compound	symmetry	case	method	result
Gd₂SCl₄(001) slab	C2/c	3.4 Å thick film	HISS	magnetic moment 2.00 μB/atom
ZnCd7S2Se4Te2	Imm2	-	MACE-MPA-0 (machine-learned potential)	volume per atom 29.9 Å³ per atom
RhLaGe	C2/m	-	r2SCAN+SOC	near-Fermi-level density of states (DOS, window half-width ≈ 0.2 eV) 0.448 states/eV per atom
Y₈S₇	I4/mmm	-	r2SCAN+SOC	calculated occupied-unoccupied gap 0.000 eV